[MACE-MPA-0 (machine-learned potential)] Ti₅Pt [Cmmm]: cell volume per atom = 16.4 Å3/atom
[N12] AuAlS₂ [P2/c]: cell volume per atom = 18.1 Å3/atom
[PET-OMat-S (machine-learned potential)] KNaGa₂Si₂ [P4mm]: cell volume per atom = 24.1 Å3/atom
[DFT (r2SCAN)] AgMn₂InTe₄ [I4̄2m], +0.75% isotropic strain within the (001) plane: cell volume per atom = 32.8 Å3/atom